Simulation summary

At the PBEsol level, GeSi3O8 [P-4] (+3% uniaxial strain along [100]) shows a volume of 15.8 Å³/atom.
According to B3LYP, trigonal ordered Ga0.5Al0.5N [P3m1, No. 156] has a computed band gap of 4.51 eV.
According to CHGNet 0.3.0 (machine-learned potential), MgCdSSe [Pmm2] (-0.5% uniaxial strain along [010]) has a volume of 26.6 Å³/atom.
At the PBE level, tetragonal ordered W0.5Mo0.5O3 [P4/n, No. 85] (uniaxial [100] strain of -2%) shows a computed smallest direct gap of 0.759 eV.